First-principles data

- CaMg₂H₆ (calcium magnesium hydride) (space group P4/mmm): r2SCAN calculated lowest direct bandgap 2.883 eV
- Ca₃SiO (space group Imma), -2.4% uniaxial strain parallel to [010]: r2SCAN softest optical mode frequency at q = 0 (negative if unstable) 12.10 cm^-1